{"formula": "As5Ga6P", "sg": "Cm", "case": "-2.25% biaxial strain parallel to (001), zero out-of-plane strain", "xc": "PBE", "effective mass of electrons [m_e]": 0.04}
{"formula": "Fe2InO4", "sg": "R-3m", "case": "under biaxial strain of +1.5% in the (0001) plane", "xc": "PBEsol", "atomic volume [Å^3/atom]": 12.0}